## aqueous Si-Si bond oxidation by H<sub>2</sub>O<sub>2</sub> with added HF in the SiH(SiH<sub>3</sub>)F-SiH<sub>3</sub> cluster used to model silicon, 3 additional explicit water molecules, 1 M preassociated etchant, stepwise oxidation
PBE0-D3(BJ)/SMD//B3LYP-D4 results
remark: this method missed its lab check; a structure keeps a stray imaginary mode
reactant-complex free energy at 25 °C, referenced to the free reactants: 22.1 kJ mol⁻¹

## Zn-O bond cleavage in Zn(OH)(H<sub>2</sub>O)<sub>2</sub>-OIn(OH)<sub>2</sub>(H<sub>2</sub>O) (a cluster model for In, Ga, Zn or Sn oxides such as IGZO or ITO) by aqueous HCl, 3 additional explicit water molecules, 1 M preassociated etchant, incoming ligand binds to the metal first
PBE0-D3(BJ)/SMD//B3LYP-D4 results
remark: this method missed its lab check; includes the metal's uptake of water; the metal may hold too few waters; forms with a further bridge, which can be much lower, were left out
reactant-complex free energy at 25 °C, referenced to the free reactants: -59.2 kJ mol⁻¹
ΔG of TS1 for Zn-Cl bond formation at 25 °C with respect to the separate reactants: -47.5 kJ mol⁻¹
relative free energy of the pre-cleavage intermediate carrying a new non-aqua ligand on the metal (25 °C, sum of isolated reactants set to zero): -89.5 kJ mol⁻¹
Gibbs energy of the second transition state relative to the separated reactants, Zn–O forms and Zn–O breaks, 25 °C: -43.4 kJ mol⁻¹
relative Gibbs energy of the post-reaction complex (25 °C, separated reactants as zero): -75.8 kJ mol⁻¹

## the aqueous cleavage of the Ge-H bond of GeH2(SiH3)-H (a cluster model of SiGe) by F⁻ with NH4⁺, 3 further explicit waters, etchant at 1 mol/L, its parts already together, direct path with no adduct
LC-ωPBE-D3(BJ)/SMD//B3LYP-D4 results
remark: this method missed its lab check
reactant-complex free energy at 25 °C, referenced to the free reactants: 31.8 kJ mol⁻¹
Gibbs free energy of activation for Ge–F bond formation, Ge–H bond cleavage and H transfer at 25 °C relative to the separated reactants: 151.6 kJ mol⁻¹
relative Gibbs energy of the post-reaction complex (25 °C, separated reactants as zero): 50.2 kJ mol⁻¹

## the aqueous cleavage of the Zn-Se bond of Zn(OH)(H2O)2-SeH (a cluster model of ZnSe) by H3PO4, 3 further explicit waters, etchant at 1 mol/L, a path on which the metal first binds the new group
ωB97M-V/SMD//B3LYP-D4 results
remark: this method missed its lab check; includes the metal's uptake of water; the metal may hold too few waters
reactant-complex free energy at 25 °C, referenced to the free reactants: -40.5 kJ mol⁻¹
ΔG of TS1 for Zn-O bond formation at 25 °C with respect to the separate reactants: -23.8 kJ mol⁻¹
relative free energy of the pre-cleavage intermediate carrying a new non-aqua ligand on the metal (25 °C, sum of isolated reactants set to zero): -53.5 kJ mol⁻¹
G(TS2) − G(separated reactants) for the Zn–Se bond-breaking step at 25 °C: -6.4 kJ mol⁻¹
relative Gibbs energy of the post-reaction complex (25 °C, separated reactants as zero): -25.3 kJ mol⁻¹

## the aqueous cleavage of the Si-H bond of Si(SiH3)3-H (a cluster model of silicon) by OH⁻, no further explicit waters, etchant at 1 mol/L, associative path
LC-ωPBE-D3(BJ)/SMD//B3LYP-D4 results
remark: this method missed its lab check; with so few waters the separated reactants lie too high, so the etchant seems too reactive
reactant-complex free energy at 25 °C, referenced to the free reactants: 19.0 kJ mol⁻¹
Gibbs free energy of the intermediate (adduct) relative to the separated reactants at 25 °C: -2.0 kJ mol⁻¹
ΔG‡ of TS2 (Si–H scission with H transfer, 25 °C) measured from the separated reactants: 36.4 kJ mol⁻¹
relative Gibbs energy of the post-reaction complex (25 °C, separated reactants as zero): -62.2 kJ mol⁻¹

## aqueous oxidation of the Si-H bond of SiH2(CH3)-H (a cluster model of hydrogen-rich SiC or SiCO) by peracetic acid, 3 additional explicit water molecules, 1 M etchant, stepwise oxidation
LC-ωPBE-D3(BJ)/SMD//B3LYP-D4 results
remark: this method missed its lab check
reactant-complex free energy at 25 °C, referenced to the free reactants: 21.0 kJ mol⁻¹
ΔG of TS1 for Si-O bond formation at 25 °C with respect to the separate reactants: 125.8 kJ mol⁻¹
Gibbs free energy of the intermediate (adduct) relative to the separated reactants at 25 °C: 118.3 kJ mol⁻¹
G(TS2) − G(separated reactants) for H–O bond making, Si–H and O–O bond breaking and H transfer at 25 °C: 157.3 kJ mol⁻¹
relative Gibbs energy of the post-reaction complex (25 °C, separated reactants as zero): -409.9 kJ mol⁻¹

## the aqueous cleavage of the Si-O bond of Si-OH at a corner of the cube Si8O12, whose other corners bear H (a cluster model of SiO2) by H3PO4, 3 further explicit waters, etchant at 1 mol/L, associative path
LC-ωPBE-D3(BJ)/SMD//B3LYP-D4 results
remark: this method missed its lab check
reactant-complex free energy at 25 °C, referenced to the free reactants: 12.3 kJ mol⁻¹
ΔG of TS1 for Si-O bond formation at 25 °C with respect to the separate reactants: 60.3 kJ mol⁻¹
Gibbs free energy at 25 °C of adduct intermediate Int1 referenced to the infinitely separated reactants: 52.4 kJ mol⁻¹
relative free energy at 25 °C of the adduct formed as the second intermediate, with the sum of the isolated reactants set to zero: 65.5 kJ mol⁻¹
Gibbs free energy of TS3 (Si-O bond cleavage) relative to the separated reactants at 25 °C: 69.6 kJ mol⁻¹
relative Gibbs energy of the post-reaction complex (25 °C, separated reactants as zero): 12.0 kJ mol⁻¹

## water-induced splitting of the Si–N linkage of Si(NH<sub>2</sub>)<sub>3</sub>-NH<sub>2</sub> (a molecular model of silicon nitride) in aqueous media, no further explicit solvent waters, etchant at 1 M, associative pathway
ωB97M-V/SMD//B3LYP-D4 results
remark: this method missed its lab check
reactant-complex free energy at 25 °C, referenced to the free reactants: 5.2 kJ mol⁻¹
ΔG at 25 °C from the separated reactants to the first transition state (Si–O bond formation with hydrogen transfer): 97.3 kJ mol⁻¹
Gibbs free energy of the intermediate (adduct) relative to the separated reactants at 25 °C: -0.2 kJ mol⁻¹
G(TS2) − G(separated reactants) for the Si–N bond-breaking step at 25 °C: 0.7 kJ mol⁻¹
relative Gibbs energy of the post-reaction complex (25 °C, separated reactants as zero): -39.6 kJ mol⁻¹

## the aqueous cleavage of the Ge-S bond of Ge(OH)3-SGeH3 (a cluster model of sulfur-passivated germanium) by H3PO4, 3 further explicit waters, etchant at 1 mol/L, associative path
PBE0-D3(BJ)/SMD//B3LYP-D4 results
remark: this method missed its lab check
reactant-complex free energy at 25 °C, referenced to the free reactants: 12.2 kJ mol⁻¹

## F⁻-induced Ge–O bond scission in the GeO<sub>2</sub> model cluster Ge(OGeH<sub>3</sub>)<sub>2</sub>(OH)-OGeH<sub>3</sub> in water, associative pathway, 3 additional explicit waters, etchant concentration 1 mol/L
ωB97M-V/SMD//B3LYP-D4 results
remark: this method missed its lab check
reactant-complex free energy at 25 °C, referenced to the free reactants: 24.5 kJ mol⁻¹
ΔG of TS1 for Ge-F bond formation at 25 °C with respect to the separate reactants: 32.1 kJ mol⁻¹
Gibbs free energy at 25 °C of adduct intermediate Int1 referenced to the infinitely separated reactants: 18.0 kJ mol⁻¹
Gibbs free energy change from the isolated reactants to the second transition state (involving 2 H transfers) at 25 °C: 72.4 kJ mol⁻¹
relative free energy at 25 °C of the adduct formed as the second intermediate, with the sum of the isolated reactants set to zero: 72.4 kJ mol⁻¹
Gibbs free energy of the third intermediate (adduct) relative to the separated reactants at 25 °C: 73.0 kJ mol⁻¹

## the aqueous cleavage of the Si-Si bond of SiH2-SiH2 in the ring SiH2(SiH2)4 (a cluster model of amorphous silicon) by HF, 3 further explicit waters, etchant at 1 mol/L, direct path with no adduct
ωB97M-V/SMD//B3LYP-D4 results
remark: this method missed its lab check
reactant-complex free energy at 25 °C, referenced to the free reactants: 25.7 kJ mol⁻¹
Gibbs free energy of the transition state (Si–F formation, Si–Si cleavage and 4 H transfers) relative to the separated reactants at 25 °C: 103.5 kJ mol⁻¹
relative Gibbs energy of the post-reaction complex (25 °C, separated reactants as zero): -60.2 kJ mol⁻¹

## aqueous-phase Si–N bond cleavage of Si(OSiH<sub>3</sub>)(NH<sub>2</sub>)<sub>2</sub>–NHSiH<sub>3</sub> (silicon oxynitride cluster) by HF<sub>2</sub>⁻ in the presence of NH<sub>4</sub>⁺, associative route in 1 M pre-associated etchant with 3 extra explicit solvent waters
ωB97M-V/SMD//B3LYP-D4 results
remark: this method missed its lab check
reactant-complex free energy at 25 °C, referenced to the free reactants: 25.4 kJ mol⁻¹
ΔG of TS1 for Si-F bond formation at 25 °C with respect to the separate reactants: 26.5 kJ mol⁻¹
Gibbs free energy at 25 °C of adduct intermediate Int1 referenced to the infinitely separated reactants: -35.2 kJ mol⁻¹
Gibbs free energy change from the isolated reactants to the second transition state (involving 2 H transfers) at 25 °C: 0.2 kJ mol⁻¹
relative free energy at 25 °C of the adduct formed as the second intermediate, with the sum of the isolated reactants set to zero: -28.2 kJ mol⁻¹
Gibbs energy ΔG of transition state 3 (silicon–fluorine bond formation) at 25 °C with respect to the reactants at infinite separation: -5.2 kJ mol⁻¹

## Si–N bond-breaking reaction between H<sub>2</sub>F<sub>3</sub>⁻ and a cluster mimicking silicon nitride (Si(NH<sub>2</sub>)F<sub>2</sub>-NHSiH<sub>3</sub>) under aqueous conditions, associative pathway, 3 additional explicit waters, etchant concentration 1 mol/L
ωB97M-V/SMD//B3LYP-D4 results
remark: this method missed its lab check
reactant-complex free energy at 25 °C, referenced to the free reactants: 26.8 kJ mol⁻¹
ΔG at 25 °C from the separated reactants to the first transition state (Si–F bond formation with hydrogen transfer): 34.2 kJ mol⁻¹
Gibbs free energy at 25 °C of adduct intermediate Int1 referenced to the infinitely separated reactants: -2.0 kJ mol⁻¹
Gibbs free energy change from the isolated reactants to the second transition state (involving 3 H transfers) at 25 °C: 12.6 kJ mol⁻¹
relative free energy at 25 °C of the adduct formed as the second intermediate, with the sum of the isolated reactants set to zero: -47.4 kJ mol⁻¹
Gibbs energy ΔG of transition state 3 (silicon–oxygen bond formation) at 25 °C with respect to the reactants at infinite separation: -18.9 kJ mol⁻¹

## aqueous cleavage of the Si-Si bond of SiH2(NH2)-SiH3 (a cluster model of silicon-rich nitride) by F⁻, associative pathway, 3 additional explicit waters, etchant concentration 1 mol/L
LC-ωPBE-D3(BJ)/SMD//B3LYP-D4 results
remark: this method missed its lab check
reactant-complex free energy at 25 °C, referenced to the free reactants: 33.1 kJ mol⁻¹
ΔG of TS1 for Si-F bond formation at 25 °C with respect to the separate reactants: 55.4 kJ mol⁻¹
Gibbs free energy at 25 °C of adduct intermediate Int1 referenced to the infinitely separated reactants: 41.7 kJ mol⁻¹
G(TS2) − G(separated reactants) for H transfer at 25 °C: 53.1 kJ mol⁻¹
relative free energy at 25 °C of the adduct formed as the second intermediate, with the sum of the isolated reactants set to zero: 37.7 kJ mol⁻¹
Gibbs energy ΔG of transition state 3 (silicon–oxygen bond formation) at 25 °C with respect to the reactants at infinite separation: 74.3 kJ mol⁻¹

## B-O bond cleavage in B(OH)<sub>2</sub>-OSi(OH)<sub>3</sub> (a borosilicate glass cluster model) by F⁻ in aqueous solution, no further explicit solvent waters, etchant at 1 M, associative pathway
ωB97M-V/SMD//B3LYP-D4 results
remark: this method missed its lab check; with so few waters the separated reactants lie too high, so the etchant seems too reactive
reactant-complex free energy at 25 °C, referenced to the free reactants: -60.6 kJ mol⁻¹
ΔG of TS1 for B-F bond formation at 25 °C with respect to the separate reactants: -27.9 kJ mol⁻¹
Gibbs free energy of the intermediate (adduct) relative to the separated reactants at 25 °C: -69.1 kJ mol⁻¹
G(TS2) − G(separated reactants) for the B–O bond-breaking step at 25 °C: 13.3 kJ mol⁻¹
relative Gibbs energy of the post-reaction complex (25 °C, separated reactants as zero): -29.7 kJ mol⁻¹

## aqueous Ge–Si hydrolysis (cluster: GeH(SiH<sub>3</sub>)<sub>2</sub>-SiH<sub>3</sub>, model for: SiGe, reagent: H2O, assisting species: NH<sub>3</sub>), 3 more waters included explicitly, 1 mol dm⁻³ etchant, proceeds directly with no adduct
r²SCAN-D4/SMD//B3LYP-D4 results
remark: this method missed its lab check
reactant-complex free energy at 25 °C, referenced to the free reactants: 25.0 kJ mol⁻¹
free energy of activation for the first step (Ge–O bond formation with Ge–Si bond scission and H transfer) measured from the separated reactants at 25 °C: 165.2 kJ mol⁻¹
Gibbs free energy of the intermediate (bond cleaved, new group on the central atom) relative to the separated reactants at 25 °C: 147.5 kJ mol⁻¹
G(TS2) − G(separated reactants) for H transfer at 25 °C: 143.4 kJ mol⁻¹
relative Gibbs energy of the post-reaction complex (25 °C, separated reactants as zero): 43.4 kJ mol⁻¹

## aqueous scission of the Si-Si bond in SiF<sub>2</sub>-Si by water, assisted by H<sub>3</sub>PO<sub>4</sub>, on the edge of a 10-atom silicon cage terminated with H, a cluster model of Si (100), associative pathway, 3 additional explicit waters, etchant concentration 1 mol/L
LC-ωPBE-D3(BJ)/SMD//B3LYP-D4 results
remark: this method missed its lab check
reactant-complex free energy at 25 °C, referenced to the free reactants: 18.1 kJ mol⁻¹
ΔG‡(TS1) relative to separated reactants (Si–O formation + 2 H transfers, 25 °C): 56.3 kJ mol⁻¹
Gibbs free energy of the intermediate (adduct) relative to the separated reactants at 25 °C: 32.2 kJ mol⁻¹
relative Gibbs energy of TS2 at 25 °C (Si-Si bond cleavage and 2 H transfers, separated reactants = 0): 94.2 kJ mol⁻¹
relative Gibbs energy of the post-reaction complex (25 °C, separated reactants as zero): -58.2 kJ mol⁻¹

## reaction of HF<sub>2</sub>⁻ with Si(OH)<sub>3</sub>-CH<sub>2</sub>OH in water that breaks the Si-C bond (cluster model of an as-made or post-plasma low-k film), associative pathway, 3 additional explicit waters, etchant concentration 1 mol/L
ωB97M-V/SMD//B3LYP-D4 results
remark: this method missed its lab check
reactant-complex free energy at 25 °C, referenced to the free reactants: 9.0 kJ mol⁻¹

## hydrolysis of the Ge-Ge bond in Ge(GeH<sub>3</sub>)(OH)F-GeH<sub>3</sub> (a cluster model of germanium) in aqueous solution, neat H₂O, associative path, 3 added explicit H₂O
ωB97M-V/C-PCM//B3LYP-D4 results
remark: this method missed its lab check
reactant-complex free energy at 25 °C, referenced to the free reactants: 19.2 kJ mol⁻¹
Gibbs free energy at 25 °C of adduct intermediate Int1 referenced to the infinitely separated reactants: 75.8 kJ mol⁻¹
Gibbs energy change from the separated reactants to transition state 2 (Ge–Ge bond scission) at 25 °C: 144.3 kJ mol⁻¹
ΔG(separated reactants → Int2) at 25 °C, with the bond cleaved and a new substituent on the central atom: 144.5 kJ mol⁻¹
relative Gibbs energy of the post-reaction complex (25 °C, separated reactants as zero): 7.7 kJ mol⁻¹

## aqueous Ga(OH)F(H<sub>2</sub>O)-NHGa(OH)<sub>2</sub>(H<sub>2</sub>O) + HF + H<sub>3</sub>O⁺ reaction (Ga–N cleavage, GaN cluster model), 3 additional explicit water molecules, 1 M preassociated etchant, incoming ligand binds to the metal first
PBE0-D3(BJ)/SMD//B3LYP-D4 results
remark: this method missed its lab check; includes the metal's uptake of water; the metal may hold too few waters; forms with a further bridge, which can be much lower, were left out
reactant-complex free energy at 25 °C, referenced to the free reactants: -38.1 kJ mol⁻¹
relative free energy of the pre-cleavage intermediate carrying a new non-aqua ligand on the metal (25 °C, sum of isolated reactants set to zero): -53.9 kJ mol⁻¹
G<sub>rel</sub> of transition state 2 (H transfer and Ga–N bond rupture, 25 °C, zero at the isolated reactants): 28.6 kJ mol⁻¹
relative Gibbs energy of the post-reaction complex (25 °C, separated reactants as zero): -76.1 kJ mol⁻¹

## aqueous cleavage of the Si-O bond of Si(CH3)2-O in the ring Si(CH3)2O(SiH2O) (a cluster model of a low-k organosilicate) by water, neat H₂O, associative path, 3 added explicit H₂O
LC-ωPBE-D3(BJ)/SMD//B3LYP-D4 results
remark: this method missed its lab check
reactant-complex free energy at 25 °C, referenced to the free reactants: 22.9 kJ mol⁻¹
ΔG of TS1 for Si-O bond formation at 25 °C with respect to the separate reactants: 33.7 kJ mol⁻¹
Gibbs free energy of the intermediate (adduct) relative to the separated reactants at 25 °C: 30.4 kJ mol⁻¹
G(TS2) − G(separated reactants) for the Si–O bond-breaking step at 25 °C: 56.5 kJ mol⁻¹
relative Gibbs energy of the post-reaction complex (25 °C, separated reactants as zero): -79.7 kJ mol⁻¹

## aqueous-phase water attack that cleaves the Si-O bond of a low-k carbon-doped oxide model (the Si(CH<sub>3</sub>)(OH)<sub>2</sub>-OSiH<sub>3</sub> cluster), no further explicit solvent waters, etchant at 1 M, associative pathway
r²SCAN-D4/SMD//B3LYP-D4 results
remark: this method missed its lab check
reactant-complex free energy at 25 °C, referenced to the free reactants: 5.3 kJ mol⁻¹
ΔG of TS1 for Si-O bond formation at 25 °C with respect to the separate reactants: 119.8 kJ mol⁻¹
Gibbs free energy of the intermediate (adduct) relative to the separated reactants at 25 °C: 114.0 kJ mol⁻¹
G<sub>rel</sub> of transition state 2 (H transfer and Si–O bond rupture, 25 °C, zero at the isolated reactants): 144.3 kJ mol⁻¹
relative Gibbs energy of the post-reaction complex (25 °C, separated reactants as zero): 25.1 kJ mol⁻¹

## the aqueous cleavage of the Si-O bond of SiF3-OZr(OH)3 (a cluster model of a silicate of Zr) by H3PO4, 3 further explicit waters, etchant at 1 mol/L, associative path
r²SCAN-D4/SMD//B3LYP-D4 results
remark: this method missed its lab check; includes the metal's uptake of water; the metal may hold too few waters; forms with a further bridge, which can be much lower, were left out
reactant-complex free energy at 25 °C, referenced to the free reactants: -56.2 kJ mol⁻¹
ΔG of TS1 for Si-O bond formation at 25 °C with respect to the separate reactants: -20.1 kJ mol⁻¹
Gibbs free energy at 25 °C of adduct intermediate Int1 referenced to the infinitely separated reactants: -57.9 kJ mol⁻¹
Gibbs free energy change from the isolated reactants to the second transition state (involving 2 H transfers) at 25 °C: -26.5 kJ mol⁻¹
relative free energy at 25 °C of the adduct formed as the second intermediate, with the sum of the isolated reactants set to zero: -33.7 kJ mol⁻¹
relative Gibbs energy of the post-reaction complex (25 °C, separated reactants as zero): -5.2 kJ mol⁻¹

## aqueous-phase Si–F hydrolysis of Si(OH)<sub>3</sub>-F by H2O, neat H₂O, associative path, 6 added explicit H₂O
r²SCAN-D4/SMD//B3LYP-D4 results
remark: this method missed its lab check
reactant-complex free energy at 25 °C, referenced to the free reactants: -5.8 kJ mol⁻¹
ΔG of TS1 for Si-O bond formation at 25 °C with respect to the separate reactants: 29.8 kJ mol⁻¹
Gibbs free energy at 25 °C of adduct intermediate Int1 referenced to the infinitely separated reactants: 23.6 kJ mol⁻¹
relative free energy at 25 °C of the adduct formed as the second intermediate, with the sum of the isolated reactants set to zero: 33.6 kJ mol⁻¹
Gibbs free energy of TS3 (Si-F bond cleavage) relative to the separated reactants at 25 °C: 54.3 kJ mol⁻¹
relative Gibbs energy of the post-reaction complex (25 °C, separated reactants as zero): 11.6 kJ mol⁻¹

## the aqueous cleavage of the Ge-O bond of Ge(OH)3-OSiH3 (a cluster model of SiGe's oxide) by HF2⁻, 2 further explicit waters, etchant at 1 mol/L, associative path
LC-ωPBE-D3(BJ)/SMD//B3LYP-D4 results
remark: this method missed its lab check
reactant-complex free energy at 25 °C, referenced to the free reactants: 8.8 kJ mol⁻¹
ΔG of TS1 for Ge-F bond formation at 25 °C with respect to the separate reactants: 28.5 kJ mol⁻¹
Gibbs free energy of the intermediate (adduct) relative to the separated reactants at 25 °C: 14.7 kJ mol⁻¹
G<sub>rel</sub> of transition state 2 (H transfer and Ge–O bond rupture, 25 °C, zero at the isolated reactants): 43.2 kJ mol⁻¹
relative Gibbs energy of the post-reaction complex (25 °C, separated reactants as zero): 0.5 kJ mol⁻¹

## Hf–O bond cleavage in Hf(OH)<sub>3</sub>-OHf(OH)<sub>3</sub> (a cluster model of HfO<sub>2</sub>) by H<sub>3</sub>PO<sub>4</sub> in aqueous solution, no further explicit waters, etchant at 1 mol/L, a path on which the metal first binds the new group
ωB97M-V/C-PCM//B3LYP-D4 results
remark: this method missed its lab check; includes the metal's uptake of water; the metal may hold too few waters; forms with a further bridge, which can be much lower, were left out
reactant-complex free energy at 25 °C, referenced to the free reactants: -0.7 kJ mol⁻¹
Gibbs free energy of the first intermediate (bond intact, new non-water ligand on the metal) relative to the separated reactants at 25 °C: -13.8 kJ mol⁻¹
G(INT2) − G(separated reactants) at 25 °C (bond intact, new non-aqua ligand on the metal): -77.4 kJ mol⁻¹
free energy of intermediate 3 with respect to the isolated reactants at 25 °C (bond not yet cleaved, metal bearing a new group other than water): -37.5 kJ mol⁻¹
ΔG‡ of TS4 measured from the separated reactants (Hf–O bond-forming step, 25 °C): -19.3 kJ mol⁻¹
fourth-intermediate Gibbs energy measured from the separated reactants, with the bond whole and a new group other than water on the metal, 25 °C: -78.3 kJ mol⁻¹

## the aqueous oxidation of the Si-Si bond of SiF3-SiH3 (a cluster model of silicon) by H2O2 with NH3, 3 further explicit waters, etchant at 1 mol/L, its parts already together, multistep oxidation
LC-ωPBE-D3(BJ)/SMD//B3LYP-D4 results
remark: this method missed its lab check
reactant-complex free energy at 25 °C, referenced to the free reactants: 31.6 kJ mol⁻¹
ΔG of TS1 for Si-O bond formation at 25 °C with respect to the separate reactants: 36.2 kJ mol⁻¹
Gibbs free energy at 25 °C of adduct intermediate Int1 referenced to the infinitely separated reactants: 29.2 kJ mol⁻¹
relative free energy at 25 °C of the adduct formed as the second intermediate, with the sum of the isolated reactants set to zero: -16.3 kJ mol⁻¹
free-energy level of the third transition state relative to the separated reactants, Si-O bond making with Si-Si and O-O scission and H transfer, 25 °C: 39.7 kJ mol⁻¹
relative Gibbs energy of the post-reaction complex (25 °C, separated reactants as zero): -566.1 kJ mol⁻¹

## Si-O bond cleavage in the borosilicate glass cluster model Si(OH)<sub>3</sub>-OB(OH)<sub>2</sub> by HF together with HCl in aqueous solution, associative route in 1 M pre-associated etchant with 3 extra explicit solvent waters
ωB97M-V/C-PCM//B3LYP-D4 results
remark: this method missed its lab check
reactant-complex free energy at 25 °C, referenced to the free reactants: 18.1 kJ mol⁻¹
ΔG at 25 °C from the separated reactants to the first transition state (Si–F bond formation with hydrogen transfer): 58.3 kJ mol⁻¹
Gibbs free energy at 25 °C of adduct intermediate Int1 referenced to the infinitely separated reactants: 26.3 kJ mol⁻¹
G(TS2) − G(separated reactants) for H transfer at 25 °C: 35.4 kJ mol⁻¹
relative free energy at 25 °C of the adduct formed as the second intermediate, with the sum of the isolated reactants set to zero: 26.0 kJ mol⁻¹
Gibbs free energy of TS3 (Si-O bond cleavage) relative to the separated reactants at 25 °C: 27.1 kJ mol⁻¹

## aqueous cleavage of the Ga-N bond of Ga(OH)<sub>2</sub>(H<sub>2</sub>O)-NHGa(OH)<sub>2</sub>(H<sub>2</sub>O) (a cluster model of GaN) by H<sub>2</sub>O<sub>2</sub> (keeping its O-O bond), plus 3 explicit H2O, etchant conc. 1 M, route beginning with attachment of the incoming group to the metal
r²SCAN-D4/SMD//B3LYP-D4 results
remark: this method missed its lab check; includes the metal's uptake of water; the metal may hold too few waters; forms with a further bridge, which can be much lower, were left out
reactant-complex free energy at 25 °C, referenced to the free reactants: -22.5 kJ mol⁻¹
relative free energy of the pre-cleavage intermediate carrying a new non-aqua ligand on the metal (25 °C, sum of isolated reactants set to zero): -17.6 kJ mol⁻¹
relative Gibbs energy of the post-reaction complex (25 °C, separated reactants as zero): -28.3 kJ mol⁻¹

## OH⁻-induced rupture of the Si-O linkage in the Si(OSiH<sub>3</sub>)<sub>2</sub>(OH)-OH cluster (a model of SiO<sub>2</sub>) in aqueous solution, associative pathway, 3 additional explicit waters, etchant concentration 1 mol/L
ωB97M-V/C-PCM//B3LYP-D4 results
remark: this method missed its lab check
reactant-complex free energy at 25 °C, referenced to the free reactants: -16.4 kJ mol⁻¹
ΔG at 25 °C from the separated reactants to the first transition state (Si–O bond formation with hydrogen transfer): 37.0 kJ mol⁻¹
Gibbs free energy of the intermediate (adduct) relative to the separated reactants at 25 °C: 2.3 kJ mol⁻¹
G<sub>rel</sub> of transition state 2 (H transfer and Si–O bond rupture, 25 °C, zero at the isolated reactants): 35.6 kJ mol⁻¹
relative Gibbs energy of the post-reaction complex (25 °C, separated reactants as zero): -15.3 kJ mol⁻¹

## H<sub>3</sub>O⁺-assisted hydrolysis of the Zr–N bond of ZrF<sub>3</sub>-NHZr(OH)<sub>3</sub> (a model cluster for the oxidized zirconium nitride surface) in water, 3 extra explicit H2O, [etchant] = 1 M, hydrolysis pathway
r²SCAN-D4/SMD//B3LYP-D4 results
remark: this method missed its lab check; includes the metal's uptake of water; the metal may hold too few waters; forms with a further bridge, which can be much lower, were left out
reactant-complex free energy at 25 °C, referenced to the free reactants: -177.9 kJ mol⁻¹
G<sub>rel</sub>(TS) referenced to separated reactants, Zr-N bond cleavage plus H transfer, 25 °C: -117.8 kJ mol⁻¹

## aqueous cleavage of the Si-O bond of Si(C(CH3)3)(OH)2-OSiH3 (a cluster model of a low-k film or a silane's monolayer) by acid hydrolysis with H3O⁺, associative pathway, 3 additional explicit waters, etchant concentration 1 mol/L
r²SCAN-D4/SMD//B3LYP-D4 results
remark: this method missed its lab check; probably too high, as the hydronium must stay beside the bond
reactant-complex free energy at 25 °C, referenced to the free reactants: 23.3 kJ mol⁻¹
ΔG‡(TS1) relative to separated reactants (Si–O formation + 2 H transfers, 25 °C): 101.3 kJ mol⁻¹
Gibbs free energy of the intermediate (adduct) relative to the separated reactants at 25 °C: 102.9 kJ mol⁻¹
relative Gibbs energy of the post-reaction complex (25 °C, separated reactants as zero): 42.8 kJ mol⁻¹